{"compound": "the (012) twin boundary in monoclinic ZrO2", "method": "hybrid DFT (HSE06)", "remark": "not checked against measurements; a lower structure may exist; may depend on the cell's size", "grain boundary energy [J/m²]": 1.469}
{"compound": "asymmetric 61.9° grain boundary (1 -5 5)/(-7 -1 1) (Σ17) in fluorite AuAl2", "method": "DFT (r2SCAN)", "remark": "not checked against measurements", "grain boundary energy [J/m²]": 0.88}
{"compound": "(212) twin boundary in the monoclinic phase of HfO₂", "method": "hybrid DFT (HSE06)", "remark": "not checked against measurements", "grain boundary energy [J/m²]": 1.514}
{"compound": "[12̄10] symmetric tilt grain boundary with (101̄3) boundary plane in hcp Os", "method": "DFT-PBEsol", "remark": "the same calculation in r2SCAN missed its lab check", "grain boundary energy [J/m²]": 0.952}
{"compound": "fcc Au Σ13(431)/[1̄11] STGB", "method": "DFT (r2SCAN)", "remark": "this method missed its lab check", "grain boundary energy [J/m²]": 0.41, "excess volume per area [Å]": 0.32}
{"compound": "Σ19 (116)[11̄0] STGB of CsCl-type NiAl", "method": "DFT (r2SCAN)", "remark": "not checked against measurements", "grain boundary energy [J/m²]": 1.152, "excess volume per area [Å]": 0.29}
{"compound": "(325̄2) TB in WC-type MoP", "method": "RPBE", "remark": "not checked against measurements", "grain boundary energy [J/m²]": 1.513}
{"compound": "non-symmetric 38° GB on (1̄ 0 2̄)_1/(3̄ 0 1̄)_2 in TiSi₂ (Strukturbericht C54)", "system": "cell setting with a < b < c", "method": "RPBE", "remark": "not checked against measurements", "grain boundary energy [J/m²]": 1.22}
{"compound": "the Σ13 (320)[001] symmetric tilt grain boundary in rock-salt ZrN", "method": "DFT-PBEsol", "remark": "not checked against measurements", "grain boundary energy [J/m²]": 2.162}
{"compound": "asymmetric 59° (9̄ 3 4)/(7 1̄ 1̄6) GB in C11b-MoSi₂", "method": "DFT-PBEsol", "remark": "not checked against measurements", "grain boundary energy [J/m²]": 2.33}
{"compound": "Σ3 (445̄)/(2̄2̄7)[11̄0] ATGB in fcc Ir", "method": "DFT (r2SCAN)", "remark": "this method missed its lab check", "grain boundary energy [J/m²]": 1.432, "excess volume per area [Å]": 0.23}
{"compound": "Σ51 (551)[1-10] symmetric tilt grain boundary in fcc Cu", "method": "DFT (r2SCAN)", "remark": "this method missed its lab check", "grain boundary energy [J/m²]": 0.791, "excess volume per area [Å]": 0.26}